- CaY2Au2CuIn3 (space group Amm2), (110) slab, 7.1 Å film: PET-OMat-S (machine-learned potential) surface energy σ 0.98 J/m^2
- MoBiO4 (space group Pnc2), (010) surface, 8.1 Å film: PBEsol+DMFT largest long-lived d-shell local moment in the paramagnetic state 2.709 μB, maximum equal-time d-shell moment 2.896 μB